crystal & system & functional & remark & min. Zr-O bond distance [Å] & length of the longest zirconium–oxygen bond [Å] & distance from surface Zr to the bonded N atom of the adsorbate [Å] \\
\hline
hydroxyl-covered monoclinic ZrO$_2$($\bar{1}$11) with a bridging OH density of 4.5 × 10¹⁴ cm⁻² & surface Zr atom (bonded to 6 O, and to N of the adsorbate; 1.5 Å below the adsorbate-free surface's top heavy atom) beside the adsorbed product of the step O-Zr(C5H5)(NMe2)2* + O3 → O-Zr(C5H5)(NMe2)(NMeCH2-OOOH)* (earlier: ZrCp(NMe2)3 binds at O-H and loses NMe2 as HNMe2), coverage 0.75 per nm² & r2SCAN+rVV10 & the product may have lower forms & 2.07 & 2.25 & 2.43 \\